We ran HSE on TlCuMnCl₅ (C2/c, No. 15) and found that its computed band gap is 1.16 eV.

When CsNa₂Cu₃P₂ (R-3m, No. 166) is calculated with HSE, the computed band gap is 1.13 eV.